DFT results

* Rb2WBr6 (Fm-3m), (111) surface, 17.9 Å film: DFT-r2SCAN density of states within about 0.2 eV of the Fermi level 1.280 states/eV per atom
* NiAgAl2 (Fm-3m, no. 225): DFT-HSE06 density of states within about 0.4 eV of the Fermi level 0.199 states/eV per atom, energy of mixing from NiAl and AgAl in the Pm-3m structure 34.57 meV/atom
* SrCoRuGe2 (I-4m2, no. 119), point defect V(Co) (q = 0), 25-atom simulation cell: BEEF-vdW density of states within about 0.4 eV of the Fermi level 0.565 states/eV per atom
* Ta3WTi2C6 (P-1, no. 2), point defect V(Ta) (q = 0) (site 2 of 2), 24-atom simulation cell, with respect to the elemental phases: MS1 (remark: doubtful: it includes the strain energy of another functional's geometry) defect formation energy 4.19 eV
* ScPt2Ag (I4/mmm, no. 139), point defect Cd(Ag), 1/8 substitution: vdW-DF-C09 (remark: doubtful: it includes the strain energy of another functional's geometry) substitution energy -0.53 eV
* MgAg2TeSe4 (110) (Imma, no. 74), 5.6 Å slab: DFT-HSE06 electron affinity 4.39 eV
* Sr2MgS2I2 (I4/mmm): MACE-MPA-0 (machine-learned potential) elastic constant C44 10.06 GPa, highest zone-centre vibration of the computed cell 357.9 cm⁻¹, Poisson's ratio (Hill average) 0.292, longitudinal speed of sound in a polycrystal 3.769 km/s, transverse speed of sound in a polycrystal 2.041 km/s, elastic Debye temperature 218.5 K
* FeZn (110) (P4/mmm, no. 123), 5.4 Å slab: DFT-PBEsol density of states within about 0.2 eV of the Fermi level 0.701 states/eV per atom, spin polarisation near the Fermi level -61.32 %, largest spin moment on one atom 2.437 μB
* TlNiGaF6 (P312, no. 149): PBEsol+DMFT computed band gap 5.64 eV
* PdNi5 (11-20) (P-6m2, no. 187), 6.3 Å slab: HISS (remark: doubtful: it includes the strain energy of another functional's geometry) surface energy 0.87 J/m2
* U2O2Te (101) (I4/mmm, no. 139), 3.7 Å slab: PBEsol+U (remark: doubtful: it includes the strain energy of another functional's geometry) surface energy 0.37 J/m2
* CdZn4S2Te3 (Cm, no. 8): DFT-r2SCAN volume 25.8 Å³/atom
* Y4Zn3In (R-3m, no. 166), point defect Hg(In), 1/4 substitution: DFT-HSE06 density of states within about 0.4 eV of the Fermi level 0.592 states/eV per atom
* CdHgSTe (Pm): DFT-PBEsol computed gap between filled and empty levels 0.000 eV
* La2NiSn4 (110) (Amm2, no. 38), 6.4 Å slab: DFT-HSE06 (remark: doubtful: it includes the strain energy of another functional's geometry) surface energy 0.86 J/m2
* YTi2Al4 (I4/mmm), (100) surface, 10.3 Å film: DFT-PBEsol work function 4.42 eV